{"compound": "gaseous SbMe3", "system": "name: trimethylantimony", "method": "ωB97X-D3(BJ)", "distance from central Sb to ligand C [Å]": 2.141, "θ(C–Sb–C) [°]": 95}
{"compound": "Ga interstitial in a-Ta2N", "system": "largest interstitial voids as initial sites, relaxed, arithmetic mean over sites", "method": "RPBE on r²SCAN geometries", "remark": "the same calculation in r2SCAN missed its lab check; a learned potential made the glass; other atoms move most in some hops; single hops understate the barrier to diffusion", "minimum single-hop barrier [eV]": 2.25, "saddle-point energy of the lowest-barrier hop relative to bulk Ga [eV]": 2.16}
{"compound": "bare Cu(100)", "system": "ordered monolayer of the phosphonic acid C10H6F17O3P (R-PO(OH)2 → RPO3H* + ½ H2, R = 1H,1H,2H,2H-perfluorodecyl), 2.25 molecules per nm², 1 per cell", "method": "rev-vdW-DF2", "remark": "this kind of calculation missed its lab check", "molecular layer thickness, taken as the vertical distance from the uncoated surface's top atom to the layer's top atom, H not counted [Å]": 11.1}
{"compound": "a parallel bilayer of CdI2-type ZnCl2 on H-MoTe2 in AbA AbC stacking", "system": "sites lettered from the bottom, anions in capitals, strained to a common lattice", "method": "optB86b-vdW", "remark": "not checked against measurements; sensitive to the choice of valence shells", "stacking energy referenced to AbA BcA [meV per unit cell]": 55.33, "distance from the top atomic plane of the lower layer to the bottom atomic plane of the upper layer [Å]": 3.883}
{"compound": "Ge_Se point defect in suspended monolayer 2H-MoSe2", "method": "rev-vdW-DF2", "remark": "not checked against measurements", "formation energy when neutral (from diamond-structure Ge and solid Se) [eV]": 2.75}
{"compound": "aqueous [Ni(C8H4O4)(H2O)5] complex", "system": "octahedral, triplet, ligand bound by 1 carboxyl O; ligand, in any protonation state: phthalate", "method": "ωB97M-V/SMD//B3LYP-D4 with 12 explicit outer waters", "sum of IAO charges on the outer-shell water molecules [e]": 0.04}
{"compound": "amorphous multicomponent oxide with In, Ga and Zn cations in a mole ratio of 3:1:2", "system": "O atom (bonded to 1 In, 1 Ga and 2 Zn at 1.87 to 2.17 Å), undefected host, quenched structure no. 3", "method": "LAK on r²SCAN geometries", "remark": "such values missed their lab check; a learned potential made the glass", "¹⁷O quadrupolar coupling constant C_Q [MHz]": 2.16}
{"compound": "decomposition of adsorbed Mo(NH)(PF3) to adsorbed Mo(NH) and PF3 over the Mo/N-terminated (001) surface of β-Mo2N", "method": "harmonic transition-state theory on rev-vdW-DF2", "remark": "this method missed its lab check on barriers; the program warned about an electronic state; an earlier saddle may be higher; no saddle was found on the path; further bonds break past the saddle", "log10 kb (s⁻¹ per site, unit coverages) at 300 °C": 10.9}
{"compound": "interstitial O2 in a-InGaZnO with In:Ga:Zn = 1:3:6", "system": "site bordering a void, geometry at charge 0: spin-triplet O2, both O atoms without metal bonds", "method": "DD-PBE0", "remark": "a learned potential made the glass; not checked against measurements, and a related check on crystals missed; one site in one model; includes a lasting rearrangement of the glass", "effective electron–electron correlation energy U [eV]": -0.52}
{"compound": "cleavage of chlorine from surface-bound SiCl2N(CH3)2, with SiClN(CH3)2 and Cl both staying adsorbed, on TaSi2(10-12) terminated by silicon", "method": "RPBE//rev-vdW-DF2", "remark": "the barrier may be far too high, as the path may not begin at the reactant's lowest pose", "activation energy from the adsorbed reactant [eV]": 0.80}
{"compound": "TiCuSi", "space_group": "Pnma", "system": "r²SCAN meta-GGA geometry, axes labelled c, a, b from longest to shortest", "method": "r²SCAN", "resistivity–mean free path product for transport along a, constant-λ approximation [×10⁻¹⁶ Ω m²]": 13.0, "ρ₀λ product along b (constant mean free path approximation) [×10⁻¹⁶ Ω m²]": 23.8, "c-axis ρ₀λ figure of merit in the constant-mean-free-path approximation [×10⁻¹⁶ Ω m²]": 23.4, "ρ·λ (constant-MFP model, with ρ taken as 3/Tr σ) [×10⁻¹⁶ Ω m²]": 18.5}
{"compound": "amorphous multicomponent oxide with In, Ga and Zn cations in a mole ratio of 1:3:2", "system": "O atom (bonded to 1 In and 3 Zn; 3.43 Å from the defect) at an O vacancy (charge 0; the missing O was bonded to 2 In and 1 Ga; nearest metals In at 1.6 Å, Ga at 1.9 Å, In at 2.0 Å, Ga at 3.2 Å and Ga at 3.2 Å)", "method": "r²SCAN", "remark": "such values missed their lab check; a learned potential made the glass", "¹⁷O quadrupolar coupling constant C_Q [MHz]": -2.82, "EFG asymmetry parameter η": 0.44}
{"compound": "Ni5Ga3Sn2", "space_group": "Cmcm", "system": "r2SCAN cell and atomic positions, with b > c > a", "method": "PBEsol", "average Fermi velocity [×10⁵ m/s]": 5.46}
{"compound": "cleavage of cyclo[CH(SiCl2)CHCHCHCH]* into C5H5* and SiCl2* on the Si-terminated (10-11) facet of hexagonal-phase MoSi2", "method": "RPBE//rev-vdW-DF2", "remark": "not checked against measurements", "ΔEr (each adsorbed species calculated separately) [eV]": 0.19}
{"compound": "1T-HfS2", "system": "Ta_i defect", "method": "r²SCAN+rVV10", "remark": "a lower state may be missing; the spin is unsure", "unpaired electron number in the q = +5 state": 0.0, "unpaired electron number in the q = +4 state": 1, "unpaired electron number in the q = +2 state": 1, "unpaired electron number in the q = +1 state": 2, "unpaired electron number in the q = 0 state": 1, "m_loc(Ta), q = +4, PAW-sphere projection [μ_B]": 0.40}
{"compound": "pseudomorphic Ni on Os(0001)", "method": "PBEsol", "remark": "the same calculation in r2SCAN+rVV10 missed its lab check on wetting", "film growth energy per atom for ML 1 with unstrained bulk metal as the reference (negative sign = wetting) [eV]": -0.14, "differential formation energy per atom of monolayer 2 (reference: unstrained bulk metal) [eV]": 0.27, "differential formation energy per atom of monolayer 3 (reference: unstrained bulk metal) [eV]": 0.28, "Δγ for the first monolayer, bulk-metal reference [J/m²]": -0.35, "−E_ads per atom for the first monolayer, relative to free atoms (positive = bound) [eV]": 5.60, "energy per atom for the first ML to go subsurface, under the outermost substrate layer [eV]": 0.68}
{"compound": "amorphous Si3N4 with 4.3 NH2 and 4.3 NH per nm²", "system": "reaction [C2H3O2]* + Mo(cht)(CO)3 → [C2H3O2]Mo(cht)(CO)2* + CO (Mo(cht)(CO)3 = tricarbonyl(cycloheptatriene)molybdenum) at a full inhibitor layer of acetic acid (bound by AcOH + NH2* → C2H3O2* + NH3; 4.3 per nm²), 1.16 nm² cell", "method": "r²SCAN+rVV10", "remark": "not checked against measurements; an unconfirmed saddle; its edge-sharing tetrahedra may be unusually reactive; one patch of a glass that a learned potential made; the slab has a lower form", "transition-state energy referenced to the reactants at infinite separation [eV]": 0.97, "Ea from the adsorbed state [eV]": 1.85}
{"compound": "ordered Hf0.5Zr0.5O2", "space_group": "Pc", "system": "Cu_Hf defect, total magnetic moment 3 μB for q = 0 and 2 μB for q = -1", "method": "r²SCAN", "remark": "the same atoms are lower as another defect; the spin is unsure; this method missed its lab check", "E(0/-) - E_VBM [eV]": 0.35, "E_CBM - E(0/-) [eV]": 4.11}
{"compound": "180° polarization domain wall on the (010) plane of orthorhombic Zr0.875Ce0.125O2 (space group No. 29, Pca2_1)", "system": "tetragonal distortion of opposite sign in the two domains, polar layers at the same height, Pbca locally, 1 random configuration, cell size 168 sites", "method": "LDA on r²SCAN+rVV10 geometries", "remark": "not checked against measurements", "domain-wall energy [mJ/m²]": -27, "mean barrier for the wall to move one step, held flat (with oxygen crossing the cation plane) [mJ/m²]": 254}
{"compound": "amorphous multicomponent oxide with In, Ga and Zn cations in a mole ratio of 4:1:1", "system": "O atom (bonded to 2 In and 2 Zn; 2.63 Å from the defect) at an O vacancy holding two H (charge 0; as two H on metals; the missing O was bonded to 2 In, 1 Ga and 1 Zn; nearest metals Ga at 2.0 Å, In at 2.4 Å, Zn at 2.4 Å, In at 2.5 Å and In at 3.2 Å)", "method": "r²SCAN", "remark": "not checked against measurements; a learned potential made the glass; with the core hole its sign may differ", "O 1s BE shift (initial state only) vs. mean O BE of the defect-free film [eV]": 0.12, "initial-state O 1s core-level shift (CLS) from the same atom's binding energy in the pristine structure [eV]": 0.21}
{"compound": "bare Ru(0001)", "system": "reaction HfCp(OMe)3 → C8H13HfO3* + H* (by C-H scission; HfCp(OMe)3 = (cyclopentadienyl)trimethoxohafnium) at a full inhibitor layer of aniline (bound by aniline → C6H6N* + ½ H2; 1.9 per nm²), 1.57 nm² cell", "method": "r²SCAN+rVV10", "remark": "not checked against measurements", "transition-state energy referenced to the reactants at infinite separation [eV]": -0.69, "Ea from the adsorbed state [eV]": 0.49, "shift of the transition-state energy by the inhibitor, inhibited less uninhibited surface, each at its best site [eV]": 1.79, "reaction energy to the adsorbed products, relative to the separated reactants [eV]": -1.52}
{"compound": "CH3OH(ads) → CH3O(ads) + H(ads) on Mo(110) at a F precoverage of 10.7 nm⁻²", "system": "surface cell area 1.12 nm²", "method": "RPBE//rev-vdW-DF2", "remark": "the layer rearranges into a lower form than its reference; the layer has a lower arrangement that the search missed; the barrier may be too high, as the path starts above the reactants' lowest state; counts from the reactant's rearranged layer; the top may be too high, as its layer is in a higher form than the reactant's", "activation energy from the adsorbed reactant [eV]": 0.90}
{"compound": "clean W(110)", "system": "reaction [C6H5N]H* + Ta(NtBu)(NMe2)3 → [C6H5N]Ta(NtBu)(NMe2)2* + HNMe2 (Ta(NtBu)(NMe2)3 = (tert-butylimido)tris(dimethylamido)tantalum) at a full inhibitor layer of aniline (bound by aniline → C6H6N* + ½ H2; 2.0 per nm²), lateral cell area 1.48 nm², under 10 Pa of gas", "method": "transition-state theory on r²SCAN+rVV10", "remark": "not checked against measurements; with estimated vibrations", "log10(r_net / s⁻¹) per site at 150 °C, competing reactions neglected": -2.8, "log10(r_net / s⁻¹) per site at 250 °C, competing reactions neglected": -3.6, "log10(r_net / s⁻¹) per site at 350 °C, competing reactions neglected": -4.1}
{"compound": "hydroxylated α-Al2O3(0001), with 15.3 bridging OH per nm²", "system": "C atom (in C8H10O2Ru; bonded to 3 H and C; one of 2 alike) of the adsorbed product of the step Ru(dmbd)(CO)3 → Ru(dmbd)(CO)2* + CO (dmbd = 2,3-dimethylbutadiene), coverage 0.73 per nm²", "method": "r²SCAN+rVV10", "remark": "the product may have lower forms", "r(C-H) [Å]": 1.09, "bond length d(C-C) [Å]": 1.50, "height above the topmost non-hydrogen atom of the adsorbate-free surface [Å]": 5.2}